double perovskite Sr2SmBiO6 (001) surface | HSE06, as a correction to r2SCAN (remark: from the mean of two faces 1.1 eV apart; about 1.2 eV more on a face of like energy; 4f levels left out) | electron affinity by HSE06 2.09 eV | ionisation energy by HSE06 at the most stable face 5.92 eV
Y2SiO5 in C2/c, (100) surface | HSE06, as a correction to r2SCAN | electron affinity by HSE06 0.84 eV | ionisation energy by HSE06 7.05 eV
Sr3Al2O6 in I4/mmm, (001) surface | HSE06, as a correction to r2SCAN | electron affinity by HSE06 0.74 eV | ionisation energy by HSE06 at the most stable face 4.42 eV
YMoN3 (010) surface in C2/c, #15 | HSE06, as a correction to r2SCAN (remark: about 0.4 eV less on a face of like energy) | electron affinity by HSE06 3.63 eV | ionisation energy by HSE06 at the most stable face 6.64 eV
o-yttrium manganite (100) surface | HSE06, as a correction to r2SCAN | electron affinity by HSE06 3.01 eV | ionisation energy by HSE06 5.73 eV
BaLa2ZnO5 (112) surface in I4/mcm, #140 | HSE06, as a correction to r2SCAN (remark: about 1.0 eV less on a face of like energy) | electron affinity by HSE06 0.83 eV | ionisation energy by HSE06 5.49 eV
Dy3CoO6 in Cmc21, (110) surface | HSE06, as a correction to r2SCAN (remark: 4f levels left out) | electron affinity by HSE06 2.70 eV | ionisation energy by HSE06 5.96 eV
ZnAl2GeN4 (110) surface in I-42m, #121 | HSE06, as a correction to r2SCAN | electron affinity by HSE06 2.62 eV | ionisation energy by HSE06 at the most stable face 6.87 eV
Bi2Ti4O11 in C2/m, (110) surface | HSE06, as a correction to r2SCAN | electron affinity by HSE06 3.27 eV | ionisation energy by HSE06 6.84 eV
BeAl2SiN4 (110) surface in I-42m, #121 | HSE06, as a correction to r2SCAN (remark: from the mean of two faces 1.2 eV apart) | electron affinity by HSE06 2.49 eV | ionisation energy by HSE06 at the most stable face 7.18 eV